Computed values

| compound | symmetry | system | theory | remark | result |
|---|---|---|---|---|---|
| interstitial B at the Σ5 (310)[001] symmetric tilt grain boundary in fluorite NiSi2 | - | one solute atom per 0.92 nm² | DFT-PBEsol | not checked against measurements | segregation energy at the most stable site, relative to an interstitial site in bulk NiSi2 (negative = favourable) -3.23 eV |
| decomposition of adsorbed Mo(CO)6 to adsorbed Mo(CO)5 and adsorbed CO on the Mo(110) surface | - | - | RPBE//rev-vdW-DF2 | the top lies below the separated reactants or products | barrier height from the adsorbed reactant to the transition state -0.08 eV; transition-state energy relative to the gas-phase reactant -2.14 eV |
| tetragonal (P42/nmc) ZrO2 with Co on 3.12% of the cation sites and compensating vacancies on 1.56% of the O sites | - | stress-free, one quasi-random Zr31CoO63 cell | DFT-PBEsol | not checked against measurements | shortest lattice parameter of the pseudocubic cell 5.069 Å; intermediate axis length of the pseudocubic unit cell 5.069 Å; longest pseudocubic lattice constant 5.165 Å |
| a-InGaZnO4 obtained at a quenching rate of 3 K ps⁻¹ | - | Zn atom (bonded to 3 O and 1 H; to 4 O without the defect; 1.71 Å from the defect) at an O vacancy holding one H (charge +1; as H on metal; the missing O was bonded to 1 In, 1 Ga and 2 Zn; nearest metals Ga at 1.9 Å, Zn at 2.1 Å, Zn at 2.5 Å, In at 2.6 Å and Ga at 3.5 Å) | DFT-r2SCAN | such values missed their lab check; a learned potential made the glass | ⁶⁷Zn quadrupole coupling C_Q (eQV_zz/h) 13.4 MHz; η (EFG) 0.64 |
| P21/c Hf0.5Zr0.5O2 with 6.25% of the cations replaced by Si | - | Hf15Zr15Si2O64 SQS supercell, one configuration, matched to the polar phase's (111) plane at +3% biaxial strain, own lowest-energy orientation | DFT-r2SCAN | not checked against measurements | average low-frequency dielectric constant at constant strain 20.1; zero-frequency out-of-plane permittivity, strain-clamped, with long axis roughly 55° and twofold axis roughly 55° from the film normal and the normal in the obtuse monoclinic angle 19.6; ε∞ (mean) 4.70; smallest principal static relative permittivity, strain-clamped 16.3; middle principal static relative permittivity at fixed strain 20.9; maximum principal value of the clamped static dielectric tensor (constant strain) 23.0 |
| Si dangling bond (backed by three Si) with added Cl near the interface of nitrided SiO2 on Si(001) | - | 1.4 Å from interface 1 on the Si side | HISS | one site in one model; the site was built around H, so may be tight; a lower structure may be missing; not checked against measurements | energy gain on capture of a free Cl atom (positive if bound) without change of the charge state 0 3.81 eV; binding energy relative to an isolated Cl atom with the Fermi level at the Si valence band maximum (positive = bound) 3.78 eV; BE relative to gas-phase atomic Cl (EF = (EC + EV)/2 of Si, positive = favorable binding) 3.81 eV; BE relative to gas-phase atomic Cl (EC − EF = 0 in Si, positive = favorable binding) 3.57 eV |
| isolated neutral B–P atom pair | - | lowest-lying state found, central collision (b = 0), energy in the centre-of-mass frame | scalar-relativistic CCSD(T) | not checked against measurements | distance of closest approach at 1 eV 1.318 Å; distance of closest approach at 3 eV 1.259 Å; distance of closest approach at 10 eV 1.128 Å; distance of closest approach at 30 eV 0.934 Å; distance of closest approach at 100 eV 0.658 Å; distance of closest approach at 300 eV 0.4526 Å |
| the gas-phase protolysis SiCl4 + HCOOH → SiCl3OCHO + HCl | - | - | ωB97M-V//ωB97X-D3(BJ) | - | Eckart-barrier tunneling enhancement factor at the highest saddle point at 100 °C 1; Eckart-barrier tunneling enhancement factor at the highest saddle point at 200 °C 1; Eckart-barrier tunneling enhancement factor at the highest saddle point at 300 °C 1; Eckart-barrier tunneling enhancement factor at the highest saddle point at 400 °C 1 |
| an SnS-type monolayer of GeSe | - | at +2% strain along the armchair axis with the other axis held, relaxed from a polar start | DFT (LDA) | not checked against measurements | VBM relative to the vacuum level above -4.532 eV; conduction band edge Ec relative to the vacuum level on the upper side -3.665 eV |
| bare W(110) | - | reaction HfCp(NMe2)3 → Hf(C5H5)(NMe2)2* + NMe2* (HfCp(NMe2)3 = (cyclopentadienyl)tris(dimethylamido)hafnium) at a full inhibitor layer of butylamine (bound by BuNH2 → C4H10N* + ½ H2; 6.1 per nm²), 1.48 nm² cell, gas at 10 Pa | transition-state theory on rev-vdW-DF2//r²SCAN+rVV10 | not checked against measurements; a surface atom is drawn up, over an unknown barrier; from a constrained structure, not a true saddle; the final products' energy is unknown; with estimated vibrations | log10(net TOF / s⁻¹) at 150 °C, without competing reactions -130.2; log10(net TOF / s⁻¹) at 250 °C, without competing reactions -106.7; log10(net TOF / s⁻¹) at 350 °C, without competing reactions -90.7 |
| monoclinic HfO2 | P21/c | C interstitial (C_i), spin-polarized, total moment 1 μB at charge state +3 and 0 μB at charge state +2, not the lowest-energy structure but a metastable one at charge state +2 | HISS | one charge is never the lowest (negative U); such values missed their lab check | emission FWHM at 0 K for electron capture in charge state +3 0.63 eV |
| amorphous In2O3 | - | O atom (bonded to 4 In at 2.14 to 2.28 Å) (the lower in coupling of 2 such), defect-free, quenched sample 3 | r²SCAN with semicore states | such values missed their lab check; a learned potential made the glass | ¹⁷O quadrupole coupling constant (C_Q) -3.02 MHz |
| CHF3 adsorbed on β-Si3N4(0001) with 6.0 OH and 6.0 NH per nm² | - | coverage 0.67 per nm², intact | r²SCAN+rVV10 | the surface is metastable, as it has a lower form | surface deformation energy 0.02 eV; adsorbate deformation energy 0.01 eV; E_int between the deformed adsorbate and surface -0.39 eV; E_ads,nl (nonlocal dispersion part of the adsorption energy) -0.17 eV; ΔE_ZPE on adsorption 0.02 eV; harmonic wavenumber of the highest-frequency adsorbate mode 3140 1/cm |
| gas-phase ion-pair formation e⁻ + B(vinyl) → B⁺ + C2H3⁻ + e⁻ | - | - | r²SCAN-D4//ωB97X-D3(BJ) | not checked against measurements | thermodynamic threshold energy at 0 K 12.33 eV |
| isolated GaN(11-20) slab of 10 cation planes built from the P6_3mc wurtzite phase | - | biaxial strain ε = +2%, bare surfaces | r²SCAN+rVV10 | not checked against measurements | in-plane σ_bulk parallel to the 5.29 Å cell edge at the same strain (σ > 0 in tension) 8.47 GPa; in-plane normal stress of the equally strained bulk transverse to the 5.29 Å lattice vector (positive in tension) 7.28 GPa; magnitude of the in-plane shear component of the bulk stress tensor at the same strain (x along the 5.29 Å cell vector) 0.00 GPa; surface stress fxx (x along the 5.29 Å cell edge, tensile > 0) -1.50 N/m; surface stress perpendicular to the 5.29 Å cell edge (tensile positive) -1.59 N/m; magnitude of the surface stress fxy (x along the 5.29 Å cell edge) 0.00 N/m |
| gas-phase reaction HN(CH3)2 + Si(OH)(OSiH3)3 → H2O + Si(OSiH3)3(N(CH3)2) | - | second reactant: a molecular model of a lone silanol; surface modeled: silica | PBE0-D3(BJ)//ωB97X-D3(BJ) | not checked against measurements | enthalpy change at 298 K from the separated reactants to the singlet activated complex of step 1 of 2 85.5 kJ/mol |